At the GFN1-xTB (tight binding) level, Ti₃NiS₆ [R-3] (+0.8% biaxial strain in the (0001) plane) (remark: doubtful: it relaxed to a cell whose proportions differ from the given one's by over 8%) shows a strain energy per atom of 1.053 meV atom⁻¹ and a mean in-plane normal stress in the tension-positive convention of 0.772 GPa.

According to DFT-PBEsol, Ta₂OsIr₂NiZn₂ [C222] (at 5 GPa) has a volume per atom of 14.0 Å3/atom.

According to HSE06+BSE, ordered Mg₀.₅Cd₀.₅Se [Amm2] (+1% biaxial strain in the (100) plane) has a 50th-percentile optical transition energy of 5.134 eV.

According to DFT-PBEsol, HfCoGa₅ [P4/mmm] has an E_form of -0.41 eV/atom.